Calculated properties

At the WC level, Au2AgIn (space group I-4m2, tetragonal) shows a volume of 18.1 Å³ per atom.

According to PET-OMat-S (machine-learned potential), W3Zn2CdAl6 (space group Fmmm, orthorhombic) has a bulk modulus of 142 GPa.

At the GGA-PBEsol level, CdSiN2 (space group I-42d) (-2.25% biaxial strain in the (001) plane) shows an energy relative to the unstrained cell of 8.467 meV/atom and a mean in-plane stress, positive in tension of -5.218 GPa.

At the r²SCAN level, InGa5NPAs4 (space group Pmm2, orthorhombic) (remark: without LO-TO splitting) shows a highest zone-center phonon frequency of 578 cm⁻¹.